Calculated properties

CaFe2O4-type CaCo2O4 by r2SCAN, quasi-harmonic to first order -> r2SCAN-calculated average linear thermal expansivity at room temperature 7.1 ×10⁻⁶ K⁻¹, mean α_L (r²SCAN, 300–1000 K) 8.91 ×10⁻⁶ K⁻¹, r2SCAN Grüneisen parameter γ at room temperature 1.41, r2SCAN thermal pressure coefficient at room temperature 4.44 MPa/K
rhombohedral C2Hf4NZn (R-3m, no. 166) by r2SCAN, quasi-harmonic to first order -> r2SCAN-calculated average linear thermal expansivity at room temperature 7.5 ×10⁻⁶ K⁻¹, mean α_L (r²SCAN, 300–1000 K) 8.5 ×10⁻⁶ K⁻¹, r2SCAN Grüneisen parameter γ at room temperature 1.56, r2SCAN thermal pressure coefficient at room temperature 3.80 MPa/K
Pm3Er (P63/mmc) by r2SCAN, quasi-harmonic to first order -> r2SCAN-calculated average linear thermal expansivity at room temperature 3.9 ×10⁻⁶ K⁻¹, mean α_L (r²SCAN, 300–1000 K) 3.8 ×10⁻⁶ K⁻¹, r2SCAN Grüneisen parameter γ at room temperature 0.33, r2SCAN thermal pressure coefficient at room temperature 0.41 MPa/K
orthorhombic C4GaZr6 (Cmcm, no. 63) by r2SCAN, quasi-harmonic to first order -> r2SCAN-calculated average linear thermal expansivity at room temperature 6.04 ×10⁻⁶ K⁻¹, mean α_L (r²SCAN, 300–1000 K) 6.9 ×10⁻⁶ K⁻¹, r2SCAN Grüneisen parameter γ at room temperature 1.40, r2SCAN thermal pressure coefficient at room temperature 3.11 MPa/K